DFT results

r²SCAN gives monoclinic Zn₂MoO₇Te (P2₁) a cell parameter a of 5.165 Å, a b-axis length of 8.425 Å, a c of 7.268 Å and a β angle of 99.49 deg. r²SCAN predicts that α-BeCl₂ (Ibam) has a formation enthalpy of -1.6 eV atom⁻¹. As measured, BeCl2 (Ibam) has a formation enthalpy of -489.9 kJ/mol (α', 298 K).